Relaxed structures from a DFT study of Ni on Ga's site at the perfect screw dislocation in GaP (F-43m)

They can include metastable forms and reference structures, such as a clean host or a free molecule. Learned potentials proposed many of the starting structures, and made any amorphous part.

The defect in the dipole's cell (Ga287NiP288, charge +2, net moment 1 μB), relaxed in r2SCAN:
576
Lattice="20.4179 -18.8984 1.9269 19.8643 18.8984 -1.9277 0 0 15.4207" pbc="T T T"
Ga 28.95 9.836 -0.943
P 13.31 8.98 -0.715
P 26.71 9.094 -0.727
Ga 13.303 6.621 -0.644
Ga 15.533 9.782 -0.571
Ga 24.451 13.032 -0.575
P 17.794 5.887 -0.482
P 24.479 5.957 -0.544
Ga 20.013 6.698 -0.468
P 20.007 9.057 -0.507
Ga 22.23 9.867 -0.547
P 15.533 12.143 -0.535
P 22.224 12.227 -0.487
Ga 17.752 12.953 -0.45
Ga 17.82 3.53 -0.34
P 17.723 15.312 -0.304
Ga 19.937 16.135 -0.282
Ga 15.789 0.364 -0.038
Ga 22.34 0.425 -0.045
Ga 39.145 0.382 0.033
P 19.869 18.49 -0.025
Ga 5.564 0.456 0.098
P 24.723 -3.504 0.378
Ga 13.579 -2.845 0.37
P 5.475 2.803 0.371
Ga 34.603 3.471 0.397
Ga 26.966 -2.74 0.504
P 32.363 2.634 0.532
Ga 7.699 3.552 0.61
Ga 11.354 -6.055 0.74
P 11.397 -3.737 0.662
P 7.701 5.925 0.712
P 29.214 -6.69 0.805
Ga 30.091 6.671 0.852
P 9.94 9.037 0.947
P 30.086 9.033 0.934
Ga 9.931 6.668 1.029
P 9.093 -6.704 1.07
Ga 31.431 -5.928 1.146
Ga 27.784 3.614 1.214
P 27.843 5.955 1.154
Ga 12.178 9.78 1.167
Ga 25.588 9.885 1.236
P 12.236 2.677 1.295
P 14.437 5.855 1.325
P 25.591 12.249 1.308
P 31.257 -3.559 1.404
Ga 16.661 6.656 1.423
Ga 23.355 6.734 1.395
P 16.656 9.016 1.373
P 23.358 9.092 1.366
Ga 18.879 9.824 1.421
Ga 14.407 12.929 1.377
P 4.554 -3.503 1.52
Ga 6.767 -2.666 1.451
P 10.303 -0.556 1.504
P 25.593 2.822 1.518
Ga 14.45 3.492 1.471
P 21.137 5.921 1.469
P 18.87 12.184 1.471
Ga 21.09 12.994 1.465
Ga 33.549 -2.837 1.604
P 18.946 2.74 1.622
Ga 21.153 3.564 1.605
P 21.055 15.352 1.618
Ga 12.44 0.351 1.847
P 33.467 -0.477 1.861
P 23.452 -0.379 1.923
Ga 35.74 0.342 1.946
Ga 2.198 0.42 1.927
Ga 19.026 0.388 1.903
Ga 25.616 0.494 1.86
P 16.824 -0.436 1.952
P 6.687 -0.327 2.005
P 19.223 -16.159 2.203
Ga 21.442 -15.337 2.218
P 21.358 -3.543 2.209
Ga 16.89 -2.794 2.193
P 14.678 -3.608 2.316
Ga 23.578 -2.735 2.253
P 35.716 2.693 2.287
Ga 4.364 3.587 2.31
P 21.421 -12.975 2.351
Ga 16.945 -12.25 2.39
Ga 23.646 -12.166 2.425
P 16.937 -9.887 2.443
Ga 19.164 -9.078 2.397
P 19.156 -6.714 2.35
Ga 14.687 -5.968 2.443
Ga 21.379 -5.906 2.357
P 14.713 -13.061 2.479
P 23.652 -9.796 2.453
P 25.902 -6.603 2.507
P 28.281 -3.363 2.482
Ga 10.197 -2.804 2.499
Ga 12.463 -9.115 2.647
Ga 25.881 -8.981 2.581
P 8.825 2.883 2.623
Ga 31.258 3.471 2.606
P 12.464 -6.76 2.665
Ga 28.149 -5.782 2.667
P 31.223 5.84 2.711
Ga 8.744 0.562 2.896
Ga 28.954 9.847 2.911
P 11.079 5.87 3.02
P 32.605 -6.761 3.065
Ga 7.966 -5.865 3.057
P 28.987 2.823 3.076
Ga 11.076 3.496 3.121
Ga 26.709 6.726 3.124
P 13.3 9.017 3.14
P 26.716 9.086 3.128
P 7.988 -3.489 3.219
Ga 13.305 6.649 3.212
Ni 30.329 -2.763 3.275
P 24.481 5.955 3.316
P 20.003 9.051 3.347
Ga 15.53 9.797 3.283
Ga 22.226 9.861 3.309
P 15.523 12.159 3.319
Ga 24.448 13.025 3.275
P 17.787 5.876 3.373
Ga 20.006 6.691 3.388
P 22.222 12.22 3.367
Ga 17.745 12.963 3.405
P 34.806 -3.609 3.45
Ga 3.406 -2.726 3.504
P 15.587 2.7 3.456
Ga 17.806 3.516 3.516
Ga 24.476 3.605 3.458
Ga 37.022 -2.794 3.561
P 22.277 2.776 3.552
P 17.715 15.324 3.552
Ga 19.93 16.141 3.577
P 3.266 -0.38 3.835
P 20.155 -0.409 3.847
P 36.957 -0.437 3.802
Ga 15.629 0.354 3.821
Ga 22.341 0.423 3.82
Ga 39.167 0.386 3.848
Ga 28.738 0.661 3.804
P 19.847 18.497 3.838
P 13.384 -0.461 3.919
P 26.703 -0.364 3.851
Ga 32.521 0.303 3.943
Ga 5.447 0.426 3.917
P 22.566 -16.123 4.122
P 18.018 -3.583 4.131
Ga 20.229 -2.765 4.106
Ga 18.085 -15.387 4.157
P 24.754 -3.504 4.226
Ga 13.526 -2.812 4.223
P 5.488 2.798 4.226
P 18.065 -13.025 4.298
Ga 20.293 -12.21 4.285
P 20.288 -9.846 4.326
P 22.513 -6.674 4.306
Ga 18.035 -5.944 4.272
Ga 27.011 -2.72 4.321
Ga 34.591 3.473 4.278
P 24.765 -12.949 4.357
Ga 15.818 -9.115 4.387
Ga 22.516 -9.039 4.364
P 15.815 -6.754 4.355
Ga 24.741 -5.871 4.395
P 30.427 -0.765 4.437
Ga 13.597 -12.279 4.454
Ga 26.989 -12.159 4.526
P 13.593 -9.922 4.526
P 26.996 -9.795 4.53
P 11.28 -3.514 4.497
P 32.36 2.641 4.455
Ga 7.69 3.674 4.503
Ga 11.302 -5.909 4.588
P 7.686 6.007 4.578
Ga 29.23 -9.034 4.743
P 29.249 -6.662 4.65
Ga 30.087 6.662 4.705
P 30.083 9.026 4.782
P 9.941 9.06 4.798
P 9.083 -6.684 4.929
Ga 31.499 -5.957 4.949
Ga 9.937 6.691 4.878
P 31.559 -3.61 4.961
P 27.848 5.922 5.014
Ga 12.172 9.817 5.033
Ga 27.814 3.57 5.139
Ga 25.579 9.883 5.084
P 12.224 2.628 5.178
P 14.43 5.839 5.176
P 16.653 9.014 5.224
P 23.352 9.088 5.221
P 25.576 12.241 5.163
Ga 14.408 12.929 5.247
Ga 6.785 -2.701 5.279
Ga 14.442 3.469 5.333
P 21.134 5.919 5.323
Ga 16.655 6.65 5.277
Ga 23.351 6.731 5.252
Ga 18.877 9.824 5.274
P 18.871 12.186 5.322
Ga 21.094 12.999 5.317
P 4.559 -3.515 5.368
Ga 33.737 -2.846 5.416
P 25.598 2.8 5.385
Ga 8.715 0.521 5.514
P 18.943 2.74 5.474
Ga 21.151 3.562 5.461
P 21.065 15.359 5.468
P 33.787 -0.485 5.721
P 16.823 -0.443 5.746
Ga 19.016 0.385 5.725
P 6.577 -0.375 5.792
P 23.433 -0.383 5.791
Ga 2.193 0.42 5.81
Ga 35.938 0.369 5.791
Ga 25.606 0.46 5.754
Ga 12.35 0.315 5.915
P 19.224 -16.16 6.048
Ga 16.881 -2.798 6.031
Ga 21.441 -15.344 6.065
P 14.671 -3.616 6.138
P 21.365 -3.546 6.062
Ga 23.587 -2.735 6.104
P 35.761 2.707 6.14
Ga 4.36 3.582 6.149
P 21.42 -12.984 6.202
Ga 16.941 -12.25 6.249
P 19.157 -6.715 6.209
Ga 21.38 -5.908 6.213
Ga 23.643 -12.178 6.278
P 16.936 -9.886 6.303
P 23.638 -9.816 6.306
Ga 19.163 -9.078 6.254
Ga 14.684 -5.976 6.282
P 14.711 -13.06 6.35
Ga 25.867 -9.028 6.432
P 25.866 -6.664 6.36
P 28.13 -3.527 6.374
P 8.82 2.761 6.411
Ga 12.458 -9.119 6.468
P 12.456 -6.76 6.459
Ga 28.101 -5.893 6.527
Ga 31.183 3.493 6.498
Ga 10.196 -2.898 6.566
P 31.21 5.86 6.577
P 30.479 -0.619 6.699
Ga 28.948 9.834 6.763
Ga 7.945 -5.879 6.923
Ga 30.401 -2.951 6.896
P 10.289 -0.573 6.907
Ga 11.036 3.499 6.947
P 11.063 5.868 6.867
P 32.589 -6.709 6.956
P 28.964 2.733 7.013
Ga 26.698 6.741 6.963
P 13.302 8.997 6.981
P 26.708 9.092 6.971
P 7.947 -3.516 7.105
Ga 13.299 6.633 7.057
Ga 15.53 9.785 7.139
Ga 24.448 13.035 7.132
P 17.792 5.888 7.228
P 24.478 5.947 7.167
Ga 20.011 6.699 7.243
P 20.004 9.059 7.203
Ga 22.227 9.869 7.163
P 15.531 12.146 7.176
P 22.22 12.23 7.224
P 34.828 -3.615 7.343
P 15.612 2.707 7.316
Ga 24.481 3.594 7.318
Ga 17.751 12.956 7.261
Ga 37.034 -2.794 7.438
Ga 3.418 -2.717 7.354
P 22.273 2.773 7.407
Ga 17.818 3.53 7.371
P 17.732 15.315 7.414
Ga 19.943 16.136 7.434
Ga 32.538 0.314 7.584
P 3.345 -0.368 7.695
P 20.109 -0.407 7.702
P 26.715 -0.385 7.698
P 36.973 -0.44 7.711
Ga 15.79 0.364 7.67
Ga 22.304 0.419 7.676
Ga 39.167 0.388 7.732
P 19.871 18.491 7.686
P 13.641 -0.488 7.755
Ga 5.563 0.456 7.808
P 22.56 -16.122 7.978
Ga 18.109 -15.368 8.011
P 18.002 -3.578 7.981
Ga 20.216 -2.764 7.953
Ga 28.853 0.505 7.977
Ga 20.3 -12.206 8.137
Ga 18.025 -5.94 8.126
P 24.714 -3.524 8.092
Ga 13.578 -2.845 8.079
P 5.474 2.803 8.08
Ga 34.598 3.477 8.116
P 18.078 -13.013 8.152
P 24.763 -12.955 8.214
P 20.289 -9.846 8.18
Ga 15.809 -9.106 8.242
Ga 22.514 -9.044 8.219
P 15.802 -6.743 8.21
P 22.507 -6.682 8.162
Ga 24.732 -5.886 8.25
Ga 26.937 -2.718 8.184
Ga 13.583 -12.257 8.313
P 32.375 2.633 8.27
Ga 7.699 3.55 8.319
Ga 26.982 -12.153 8.412
P 13.576 -9.89 8.381
P 26.988 -9.796 8.401
Ga 11.353 -6.056 8.449
P 11.396 -3.737 8.37
P 7.7 5.921 8.422
P 29.231 -6.685 8.524
Ga 29.229 -9.055 8.611
Ga 30.083 6.689 8.563
P 30.087 9.048 8.644
Ga 9.931 6.663 8.739
P 9.939 9.03 8.659
P 9.092 -6.705 8.776
Ga 31.459 -5.939 8.868
Ga 27.826 3.665 8.924
P 27.831 5.995 8.859
Ga 12.18 9.767 8.879
Ga 25.586 9.891 8.936
P 31.456 -3.559 8.975
P 12.235 2.678 9.003
P 14.433 5.86 9.03
P 25.591 12.253 9.012
Ga 16.658 6.657 9.134
Ga 23.354 6.736 9.101
P 16.652 9.018 9.085
P 23.357 9.094 9.073
Ga 18.875 9.825 9.133
Ga 14.407 12.92 9.095
P 4.549 -3.501 9.231
Ga 6.763 -2.666 9.162
P 10.302 -0.555 9.212
P 25.627 2.797 9.229
Ga 14.447 3.495 9.178
P 21.137 5.921 9.178
P 18.864 12.186 9.186
Ga 21.086 12.995 9.178
Ga 33.688 -2.828 9.258
P 18.944 2.74 9.333
Ga 21.151 3.562 9.316
P 21.047 15.352 9.34
P 33.575 -0.471 9.551
P 23.414 -0.382 9.636
Ga 2.199 0.419 9.639
Ga 12.44 0.352 9.556
Ga 19.019 0.387 9.62
Ga 25.59 0.431 9.568
Ga 35.809 0.358 9.643
P 16.82 -0.436 9.664
P 6.683 -0.328 9.716
P 19.231 -16.156 9.908
Ga 21.446 -15.338 9.925
P 21.341 -3.55 9.914
Ga 16.892 -2.794 9.901
P 14.679 -3.606 10.025
Ga 23.551 -2.733 9.953
P 35.745 2.706 9.991
Ga 4.363 3.581 10.02
P 21.419 -12.978 10.059
Ga 16.946 -12.248 10.101
Ga 23.642 -12.177 10.133
Ga 19.162 -9.079 10.106
P 19.152 -6.717 10.059
Ga 21.372 -5.911 10.065
P 14.717 -13.056 10.193
P 16.936 -9.885 10.153
P 23.639 -9.812 10.162
P 25.868 -6.647 10.22
Ga 14.688 -5.965 10.152
P 28.132 -3.492 10.24
Ga 10.198 -2.803 10.208
Ga 25.864 -9.011 10.292
P 8.822 2.881 10.334
Ga 31.233 3.511 10.31
Ga 12.464 -9.108 10.356
P 12.465 -6.754 10.373
Ga 28.106 -5.874 10.393
P 31.23 5.875 10.419
Ga 8.742 0.559 10.607
Ga 28.889 0.57 10.561
Ga 28.954 9.86 10.619
P 11.076 5.866 10.732
P 32.606 -6.776 10.793
Ga 7.966 -5.863 10.764
P 28.976 2.894 10.806
Ga 11.074 3.493 10.832
Ga 26.698 6.765 10.819
P 26.712 9.115 10.834
P 7.988 -3.488 10.928
Ga 30.35 -2.852 10.948
Ga 13.305 6.64 10.924
P 13.298 9.007 10.856
P 24.482 5.959 11.019
Ga 15.526 9.793 10.999
Ga 22.227 9.861 11.017
P 15.517 12.156 11.04
Ga 24.449 13.022 10.985
Ga 24.486 3.603 11.131
P 17.786 5.876 11.082
Ga 20.006 6.691 11.097
P 20.004 9.051 11.057
P 22.222 12.22 11.076
Ga 17.738 12.962 11.123
P 34.813 -3.618 11.172
Ga 3.401 -2.728 11.221
P 15.585 2.702 11.165
Ga 17.805 3.516 11.226
Ga 37.025 -2.798 11.283
P 22.283 2.78 11.259
P 17.689 15.322 11.287
Ga 19.912 16.14 11.302
P 3.261 -0.382 11.55
P 36.969 -0.439 11.522
P 26.845 -0.322 11.489
Ga 15.628 0.355 11.534
Ga 22.337 0.428 11.534
P 13.384 -0.459 11.63
P 20.153 -0.407 11.565
Ga 5.443 0.422 11.631
Ga 32.635 0.353 11.593
Ga 39.175 0.385 11.565
P 19.839 18.495 11.562
P 22.566 -16.125 11.832
P 18.016 -3.581 11.842
Ga 20.226 -2.763 11.816
Ga 18.103 -15.377 11.864
P 24.699 -3.504 11.936
Ga 13.529 -2.81 11.933
P 30.503 -0.584 11.867
P 5.484 2.794 11.939
P 18.073 -13.017 12.007
Ga 20.297 -12.207 11.995
P 20.287 -9.844 12.036
P 22.503 -6.675 12.016
Ga 18.038 -5.941 11.983
Ga 26.908 -2.676 12.009
Ga 34.626 3.504 11.975
P 24.76 -12.958 12.067
Ga 15.823 -9.106 12.097
Ga 22.512 -9.04 12.074
P 15.818 -6.747 12.065
Ga 24.728 -5.873 12.103
P 32.407 2.679 12.121
Ga 13.603 -12.26 12.162
Ga 26.984 -12.174 12.239
P 13.599 -9.906 12.236
P 26.984 -9.815 12.242
P 11.283 -3.51 12.207
Ga 7.687 3.667 12.216
Ga 11.305 -5.903 12.297
P 7.682 5.998 12.292
P 29.227 -6.71 12.377
Ga 30.088 6.691 12.402
Ga 29.219 -9.073 12.462
P 9.937 9.042 12.518
P 30.088 9.049 12.492
P 9.085 -6.673 12.639
Ga 9.933 6.677 12.594
Ga 31.488 -6.074 12.711
Ga 27.802 3.657 12.738
P 27.837 5.991 12.713
P 31.519 -3.752 12.826
Ga 12.173 9.776 12.766
Ga 25.58 9.885 12.8
P 12.223 2.627 12.89
P 14.431 5.835 12.888
P 16.655 9.01 12.935
P 23.354 9.089 12.93
P 25.578 12.242 12.877
Ga 6.786 -2.703 12.99
Ga 14.442 3.466 13.045
P 21.136 5.921 13.033
Ga 16.655 6.647 12.988
Ga 23.353 6.733 12.954
Ga 18.879 9.822 12.985
P 18.873 12.184 13.033
Ga 14.392 12.922 12.968
Ga 21.096 12.996 13.028
P 4.561 -3.518 13.08
Ga 33.702 -2.865 13.114
P 25.614 2.831 13.074
Ga 8.714 0.518 13.225
P 18.944 2.741 13.184
Ga 21.152 3.564 13.164
P 21.066 15.356 13.179
P 33.778 -0.497 13.423
Ga 19.019 0.386 13.442
Ga 25.667 0.486 13.352
P 6.577 -0.377 13.504
P 16.825 -0.441 13.46
P 23.484 -0.369 13.486
Ga 2.187 0.417 13.528
Ga 35.936 0.36 13.51
Ga 12.349 0.314 13.627
Ga 16.884 -2.795 13.744
P 19.229 -16.159 13.76
Ga 21.444 -15.345 13.777
P 14.674 -3.611 13.85
P 21.357 -3.537 13.779
Ga 23.574 -2.724 13.817
P 35.764 2.703 13.844
P 21.42 -12.984 13.913
P 19.16 -6.708 13.921
Ga 21.383 -5.9 13.925
Ga 4.357 3.58 13.862
Ga 16.955 -12.235 13.958
Ga 23.642 -12.18 13.989
P 16.944 -9.875 14.013
P 23.632 -9.819 14.017
Ga 19.169 -9.07 13.966
Ga 14.688 -5.97 13.994
P 14.728 -13.037 14.056
Ga 25.859 -9.033 14.141
P 25.85 -6.669 14.068
P 28.065 -3.53 14.053
P 30.472 -0.634 14.132
P 8.819 2.758 14.124
Ga 31.256 3.522 14.139
Ga 12.463 -9.107 14.177
P 12.459 -6.75 14.17
Ga 28.079 -5.901 14.234
Ga 10.198 -2.898 14.277
P 31.218 5.879 14.271
Ga 7.947 -5.877 14.635
P 10.289 -0.573 14.62
P 28.966 2.891 14.636
P 11.064 5.863 14.582
P 32.59 -6.765 14.698
Ga 30.296 -2.972 14.657
Ga 11.036 3.495 14.662
Ga 26.701 6.744 14.682
P 7.949 -3.516 14.816
Ga 28.662 0.634 14.751
P 15.613 2.706 15.027
Ga 24.472 3.606 14.995
P 34.734 -3.619 15.085
Ga 3.419 -2.719 15.065
P 22.274 2.777 15.112
Ga 36.97 -2.802 15.17
Ga 32.509 0.327 15.26
P 3.346 -0.37 15.407
P 20.135 -0.401 15.411
P 26.74 -0.38 15.418
P 36.939 -0.446 15.443
P 13.641 -0.488 15.467
P 22.556 -16.124 15.693
Ga 18.113 -15.37 15.722
P 18.005 -3.573 15.697
Ga 20.22 -2.758 15.671
Ga 20.303 -12.204 15.85
Ga 18.03 -5.935 15.838
P 18.08 -13.013 15.862
P 24.76 -12.956 15.926
P 20.294 -9.842 15.892
Ga 22.519 -9.036 15.932
P 15.806 -6.738 15.922
P 22.513 -6.673 15.875
Ga 13.596 -12.244 16.017
Ga 15.815 -9.1 15.954
Ga 24.739 -5.87 15.962
Ga 26.978 -12.155 16.125
P 13.58 -9.881 16.09
P 26.982 -9.798 16.11
Ga 29.219 -9.06 16.324
